Calculated properties

compound	functional	remark	hop frequency per pathway on the terrace at 250 °C [s⁻¹]	hop frequency per pathway on the terrace at 400 °C [s⁻¹]
single Sb adatom at a type-A step edge (square microfacet) of Pd(111)	transition-state theory on PBEsol	the same calculation in r2SCAN+rVV10 missed its lab check on barriers; only a scale, as the barrier is under 3 kT	1.7e+11	3e+11